fluorinated monoclinic HfO₂(1̄11) surface (18.3 F/nm²), surface Hf atom (bonded to 3 O and 4 F, and to F of the adsorbate; 2.2 Å below the adsorbate-free surface's top heavy atom) beside intact adsorbed CHF3, adsorbate coverage of 0.76 per nm² by PBEsol ΔSCF on r2SCAN+rVV10 geometries (remark: its lab check passed, but had no case like this; the surface is metastable, as it has a lower form; less sure for a transition metal in a compound) => ΔBE(Hf 4f7/2) vs. the substrate peak 1.06 eV